| Compound | System | Method | Remark | Result |
|---|---|---|---|---|
| low-cristobalite SiO2(101) carrying 4.9 single (Q³) SiOH groups per 100 Å² | reaction O-SiHCl(OH)* + H2O → O-SiH(OH)2* + HCl (co-reactant's ligand exchange; following O-H* + SiHCl3 → O-SiHCl2* + HCl and then O-SiHCl2* + H2O → O-SiHCl(OH)* + HCl; the grafted Si is bonded to one O of the surface), calculated in a cell of 1.63 square nanometers | HSE06-D3(BJ)//r2SCAN+rVV10 with a ωB97M-V cluster correction | not checked against measurements | adsorption energy before reaction (negative if bound) -0.75 eV; reaction energy (from the separated reactants to the separated products) -0.03 eV; reaction energy (from the separated reactants to the adsorbed products, before desorption) -0.43 eV; desorption energy of the gaseous product 0.40 eV |
| (0001) surface of β-Si3N4 terminated by F (6.0 nm⁻²) and NH (6.0 nm⁻²) | etch step (*N)SiF3 + H2O(g) → *NH + SiF3(OH)(g) (H2O breaking the last Si-N back bond; once the site has reacted with 2 HF), computational cell spanning 1.50 nm² in the surface plane | rev-vdW-DF2//r2SCAN+rVV10 | not checked against measurements | adsorption energy before reaction (negative if bound) -0.44 eV; reaction energy (from the separated reactants to the separated products) -0.47 eV; reaction energy (from the separated reactants to the adsorbed products, before desorption) -0.71 eV; desorption energy of the gaseous product 0.24 eV |
| Ge(001)-(2×1) with all other surface sites capped by H | reaction AsCl3(g) → AsCl2* + Cl* (dissociative adsorption) at the two atoms of one dimer (bare Ge and bare Ge), cell cross-section 2.56 nm² parallel to the surface | rev-vdW-DF2//r2SCAN+rVV10 | not checked against measurements | adsorption energy before reaction (negative if bound) -0.56 eV; reaction energy (from the separated reactants to the product) -2.08 eV |
| Si(111), with one F on each top Si atom | etch step (*Si)3Si• + PF5(g) → (*Si)3SiF + PF4(g) (the dangling bond taking F from PF5), 1.15 nm² cell | HSE06-D3(BJ)//r2SCAN+rVV10 | not checked against measurements; a structure isn't fully relaxed | adsorption energy before reaction (negative if bound) -0.24 eV; reaction energy (from the separated reactants to the separated products) -0.05 eV; reaction energy (from the separated reactants to the adsorbed products, before desorption) -0.23 eV |
| (2×1)-reconstructed Si0.5Ge0.5(100) surface with each dimer atom terminated by one hydrogen atom | etch step (*Ge)(*Si)(*SiH)GeH + H2O(g) → (*Ge)(*SiH)GeH(OH) + *SiH (H2O breaking the Ge-Si back bond), Ge site, starting neighbours H 1.54 Å, Si 2.40 Å, Si 2.46 Å, Ge 2.44 Å, the 2.40 Å bond breaks, 1.22 nm² surface cell | HSE06-D3(BJ)//r2SCAN+rVV10 with a ωB97M-V cluster correction | not checked against measurements; one random arrangement of the alloy | adsorption energy before reaction (negative if bound) -0.25 eV; reaction energy (from the separated reactants to the product) 0.63 eV |
| (100) ScF3 at the fivefold site | ligand transfer F* + TiCl4 → Cl* + TiFCl3, which hands Cl to a top Sc atom (originally bonded to 5 F), simulation cell with a 1.62 nm² cross-section parallel to the surface | rev-vdW-DF2//r2SCAN+rVV10 | not checked against measurements | adsorption energy before reaction (negative if bound) -1.23 eV; reaction energy (from the separated reactants to the separated products) -0.07 eV; reaction energy (from the separated reactants to the adsorbed products, before desorption) -0.63 eV; desorption energy of the gaseous product 0.56 eV |
| bare α-Al2O3(0001) | etch step PF3(g) → F (on 1 Al) + PF2 (on 1 Al and 1 O), with the surface's Al-O parted (PF3 breaking its P-F bond), 1.37 nm² cell | rev-vdW-DF2//r2SCAN+rVV10 | not checked against measurements | adsorption energy before reaction (negative if bound) -0.73 eV; reaction energy (from the separated reactants to the product) -1.97 eV |
| unpassivated clean InN(11-20) surface | reaction AlCl3(g) → AlCl2* + Cl* (dissociative adsorption; AlCl2 goes to the In atom and Cl to the N atom) at two bonded surface atoms (bare In and bare N), cell cross-section 1.40 nm² parallel to the surface | r2SCAN+rVV10 | not checked against measurements | adsorption energy before reaction (negative if bound) -3.91 eV; reaction energy (from the separated reactants to the product) -0.96 eV |